Simulation summary

A vacancy of Si next to interstitial O in zinc-blende SiGe (space group F-43m) (an ordered alloy, net spin 1 μB at charge -1 and 0 μB at charge -2) was studied in HISS (remark: the same atoms are lower as another defect; this method missed its lab check), where its transition level above valence band (-1/-2) equals 1.10 eV and its transition level below conduction band (-1/-2) equals 0.25 eV.

Within r2SCAN on HSE06 geometries, the N(O)-Zr(Hf) associate in o-HfO2 (space group Pca21) (charge 0, spin 1/2, on the O site with 3 Hf at a mean 2.10 Å, about C1 symmetry, nucleus: Zr with 6 O at 2.04 to 2.24 Å and 1 N at 2.19 Å, part of the defect, 2.19 Å from the atom with the most spin) (remark: the electron may be partly the host's own; the sign means little, as η is near 1) is found to have a quadrupole coupling eQVzz/h of ⁹¹Zr of -27.9 MHz.

The reaction 1/2 H2(g) → H(surface) on H/GaAs(110) with 11.8 H atoms nm⁻² adsorbed on the originally clean surface (1.35 nm² cell) was studied in RPBE//r2SCAN+rVV10 (remark: r2SCAN+rVV10 missed its lab check on metals; a rebuilt layer, which a real surface needn't reach), where its mean reaction energy (from zero up to this coverage) equals 0.11 eV and its mean reaction energy (from 8.9 per nm² up to this coverage) equals 0.43 eV.

Within r2SCAN, Si(Hf) in ZrHfO4 (space group Pc) (net spin 1 μB at charge -1 and 0 μB at charge -2) (remark: a lower electronic state was found; such values missed their lab check) is found to have a relaxation energy (charge -1, from the geometry of charge -2) of 1.19 eV, a Huang Rhys factor (charge -1, from the geometry of charge -2) of 27, an effective phonon energy (charge -1, along the -1/-2 configuration coordinate) of 38 meV, a relaxation energy (charge -2, from the geometry of charge -1) of 0.78 eV, a Huang Rhys factor (charge -2, from the geometry of charge -1) of 19 and an effective phonon energy (charge -2, along the -1/-2 configuration coordinate) of 31 meV.

A surface O atom (bonded to 2 Ga, and to Ga of the adsorbate; 0.3 Å above the adsorbate-free surface's top heavy atom) beside reacted GaMe3 (split into C2H6Ga (on O) and CH3 (on Ga)) on β-Ga2O3 (010) surface without adsorbates (coverage 0.73 per nm²) was studied in r2SCAN+rVV10 (remark: the surface is metastable, as it has a lower form; other products may be lower), where its shortest bond length O-Ga equals 1.84 Å, its longest bond length O-Ga equals 1.88 Å and its bond length O-Ga (to the adsorbate) equals 2.00 Å.

Fe (space group Im-3m) (in shear on (110) along [001], other stresses relaxed) was studied in RPBE (remark: functionals differ widely for this metal; past the first instability in PBEsol), where its true shear stress (at 24.5% shear strain) equals 15.4 GPa, its true shear stress (at 28% shear strain) equals 15.6 GPa and its true shear stress (at 31.5% shear strain) equals 15.2 GPa.

Within HSE06, Pd(Al) in AlN (net spin 1 μB at charge -2 and 0 μB at charge -3) (remark: such energies were too low in their lab check) is found to have a vertical emission energy if radiative (electron capture at charge -2) of 0.32 eV, a vertical photoionization energy (electron release from charge -3) of 1.97 eV, a vertical emission energy if radiative (hole capture at charge -3) of 3.63 eV and a vertical photoionization energy (hole release from charge -2) of 5.28 eV.

Se(P) in InP (charge +1, atom: P with 4 In at 2.53 to 2.57 Å, 4.2 Å from the defect) was studied in r2SCAN, where its Bader charge of P (ground state) equals -0.82 e and its change in the Bader charge of P (from the perfect crystal) equals 0.00 e.

Within rev-vdW-DF2, the band of the symmetric Ga-N stretch of N bonded to three Ga and Hf (mixed with the skeletal bend at Ga bonded to four N; 2 modes per cell) at the reacting site after the step Hf(NMe2)4 → Hf(NMe2)3* + NMe2* on clean GaN(10-10) (1.0 nm² cell) (remark: the product may have lower forms) is found to have a harmonic wavenumber (intensity-weighted mean) of 429 cm-1.

Within RPBE on rescaled r2SCAN geometries, an excess oxygen atom in a-Ru80P20 (mean over cells, without zero-point energy) (remark: not checked against measurements; a most stable site has a host atom moved to another place, and a lower one may have been missed; for H in metallic glasses such barriers are mostly above the measured ones; a learned potential made the glass) is found to have an activation energy of diffusion of 1.33 eV.

An O atom (bonded to 2 Ga and 1 Zn; 3.06 Å from the defect) at an O vacancy (charge +2; the missing O was bonded to 1 Ga and 2 Zn; nearest metals Zn at 1.8 Å, Ga at 2.4 Å, Zn at 2.5 Å, Zn at 2.7 Å and Ga at 2.8 Å) in In-Ga-Zn oxide (amorphous, 1:3:6 metal atomic ratio) was studied in r2SCAN (remark: such values missed their lab check; a learned potential made the glass; includes a lasting rearrangement of the glass), where its quadrupole coupling C_Q of ¹⁷O equals 4.47 MHz and its field-gradient asymmetry η equals 0.21.

Within HSE06, Pd on C's site in C (space group Fd-3m) (charge -1, spin 3/2, about Td symmetry, nucleus: C with 4 C at 1.52 to 1.54 Å, 5.06 Å from the atom with the most spin, mean of 12 alike) is found to have an isotropic ¹³C hyperfine coupling a of 1.83 MHz, an axial ¹³C hyperfine coupling b (A∥ = a + 2b) of 0.37 MHz, a net spin on the atom (in its Voronoi cell) of 0.006 electrons, a net s spin on the atom (in its PAW sphere) of 0.001 electrons and a net p spin on the atom (in its PAW sphere) of 0.004 electrons.